At the r²SCAN level, tetragonal F8InLi5 in I-4m2, tetragonal shows a formation energy from the elements of -3.0 eV atom⁻¹.
At the r²SCAN level, Sr2TlInCl2Br4 in Pm shows a formation energy from the elements of -2.0 eV atom⁻¹.
At the HSE level, rhombohedral Ga2In3Sb5 in R3m, rhombohedral (remark: doubtful: it includes the strain energy of another functional's geometry) shows a formation energy from the elements of -0.2 eV atom⁻¹.
At the SCAN level, tetragonal CaCuY2 in P4/mmm, tetragonal shows a formation energy from the elements of -0.1 eV atom⁻¹.
According to HSE, half-Heusler HfPtGe in F-43m (remark: doubtful: it includes the strain energy of another functional's geometry) has a formation energy from the elements of -1.1 eV atom⁻¹.
At the LDA level, Ga3AlBAs5 in Imm2 shows a formation energy from the elements of -0.2 eV atom⁻¹.
At the r²SCAN level, monoclinic BaS6W2 in C2/m, monoclinic shows a formation energy from the elements of -1.0 eV atom⁻¹.
At the revTPSS level, MgCdSTe in R3m shows a formation energy from the elements of -0.8 eV atom⁻¹.
According to r²SCAN, tetragonal Cs2NaSe4Ta in I-42m, tetragonal has a formation energy from the elements of -1.3 eV atom⁻¹.
At the r²SCAN level, rhombohedral AlO3Sc in R-3, rhombohedral shows a formation energy from the elements of -3.5 eV atom⁻¹.
At the HSE level, hexagonal B2Nb4SSn in P-6m2, hexagonal shows a formation energy from the elements of -0.8 eV atom⁻¹.
At the rVV10 level, orthorhombic AlGaSe3 in Cmc21, orthorhombic shows a formation energy from the elements of -0.7 eV atom⁻¹.
At the GGA-PBEsol level, tetragonal Au2HfSr in P4/mmm, tetragonal shows a formation energy from the elements of -0.5 eV atom⁻¹.
According to r2SCAN+SOC, monoclinic Cd5S2Se2Te2Zn in Cm, monoclinic (remark: doubtful: it includes the strain energy of another functional's geometry) has a formation energy from the elements of -0.7 eV atom⁻¹.
At the LDA level, trigonal Pt2Se7TeZr2 in P3m1, trigonal (remark: doubtful: it includes the strain energy of another functional's geometry) shows a formation energy from the elements of -0.9 eV atom⁻¹.
At the HSE level, orthorhombic GeOSr3 in Imma, orthorhombic shows a formation energy from the elements of -1.5 eV atom⁻¹.